First-principles data

Task: estimate the r2SCAN+rVV10 shifted to the HSE06 gap result for hexagonal Mo3S4Se2 (P-6m2).
Answer: n_⊥c (λ = 589 nm) 4.87 and index of refraction for c-polarized light (589 nm) 3.21

Q: What does r2SCAN shifted to the HSE06 gap with spin–orbit coupling give for KTlZnBr4 (P21/m)?
A: The n (E ∥ b, λ = 589 nm) is 1.94, the refractive index at 589 nm normal to the bc plane is 1.96 and the index of refraction for c-polarized light (589 nm) is 2.01.